r²SCAN, of the electrons alone, at long wavelengths predicts that Be2NaKF6 (space group P-1, #2) has a birefringence Δn of 0.007 and a refractive index of 1.320.
r²SCAN+rVV10 gives KSrBi (space group P4/nmm) a theoretical bandgap energy of 1.12 eV.
phonons alone in PBEsol, at 300 K gives half-Heusler NiMgSb an electron mean free path at room temperature of 13.6 nm.
r²SCAN+rVV10 predicts that Hg3PtBa4 (space group P4/mmm, #123) has a ρ_calc of 8.55 g/cc, an E_compound − E_competing phases of 31 meV atom⁻¹, a cohesive energy of the solid of 2.79 eV per atom and an electronic density of states at the Fermi level N(EF) of 0.69 per eV per atom.